Formula	Space group	Case	Functional	Remark	Result	experimental value
Sr4Se3S	Pm-3m, cubic	-	PET-OMAD-S+D3(BJ) (machine-learned potential)	-	polycrystalline shear modulus in the Voigt-Reuss-Hill approximation 30.12 GPa; polycrystalline Young's modulus (Hill) 75.20 GPa; highest Γ-point phonon frequency of the simulation cell 178.8 1/cm; enthalpy of mixing ΔH_mix from the Fm-3m end members SrSe and SrS 10.02 meV atom⁻¹; ν (Hill average) 0.248; longitudinal wave speed cL in a polycrystal 4.413 km/s	-
Si4Ge3Sn	P3m1	-	rSCAN	-	D(E) averaged from about 0.4 eV below to about 0.4 eV above EF 0.086 states/eV per atom	-
CoNiAg2Cu4	P4/nmm, tetragonal	-	LDA	-	D(E) averaged from about 0.4 eV below to about 0.4 eV above EF 0.812 states/eV per atom; spin polarisation of the electronic states near the Fermi level -46.04 %; maximum local spin moment 1.262 Bohr magnetons	-
cadmium telluride	-	-	GGA-PBEsol	-	theoretical bandgap energy 0.6 eV	band gap = 1.56 eV (zincblende, 300 K)
Y2GeI2	R-3m, rhombohedral	neutral point defect I_i, 35-atom supercell, referenced to the pure elements	PBE+rVV10L	doubtful: it includes the strain energy of another functional's geometry	E_form 1.9 eV	-
indium monotelluride	-	point defect Hg_In in a sheet, 1-in-18 replacement	HSEsol	-	theoretical largest energy gap near the Fermi level 1.549 eV; theoretical E_gap (HOMO-LUMO) 0.265 eV; maximum local spin moment 0.067 Bohr magnetons	-
Cr4MnVO8	F-43m, cubic	-	PET-OMat-S (machine-learned potential)	not the ground state	incompressibility 153 GPa	-
Cu2InAlO4	P-3m1, trigonal	-	GGA-PBE	-	lattice parameter a 3.110 Å; lattice parameter c 11.64 Å; D_calc 5.668 g/cm3; mean nearest-neighbour (NN) spacing 1.916 Å; smallest interatomic separation 1.858 Å	-
Sc4COCl4	-	neutral point defect C_Cl (site 1 of 2) in a sheet, 20 atoms/cell	GGA-PBEsol	doubtful	WF 4.8 eV	-
C49 titanium disilicide (0 0 1) surface	-	5.3 Å thick layer	PW91	-	D(E) averaged from about 0.2 eV below to about 0.2 eV above EF 0.501 states/eV per atom	-
MgZnI4	P2/m, monoclinic	two-dimensional crystal, 1-layer-thick film	LDA	-	conduction band minimum below the vacuum level 4.5 eV	-
alpha-quartz silica	-	-	r²SCAN	-	lattice parameter a 4.925 Å; lattice parameter c 5.422 Å	a = 4.914, c = 5.406 Å (α-quartz, 300 K)